Q: What does PET-OMAD-S (machine-learned potential) give for a neutral La vacancy in LaPt4In (I-4m2) (under +1% of biaxial strain in the (001) plane, 24-atom cell, from the pure elements)?
A: The formation energy is 3.58 eV.

Q: What does DFT (r2SCAN) give for an atomically thin sheet of V2CO2 (remark: doubtful)?
A: The vacuum work function is 5.56 eV.

Q: What does DFT-PBE give for Ti substituting for Mo (site 1 of 2) in MoN (P63/mmc) (1 in 16)?
A: The a-axis lattice constant is 2.857 angstrom, the unit cell dimension c is 11.39 angstrom, the average nearest-neighbor distance at the 6-coordinate dopant site is 2.137 angstrom and the relative variation of the volume per atom is -0.410 %.

Task: estimate the PBE+D3(BJ) result for Br substituting for S in Be4Se3S (P-43m) (1 in 4) (remark: doubtful).
Answer: total spin magnetic moment of the cell 0.000 μB and maximum local spin moment 0.000 μB